Simulation summary

[rigid-ion Morse (force field)] ordered Sn0.25Si0.75O2 [Cmmm], Cmm2 configuration: volume per atom = 9.2 Å3/atom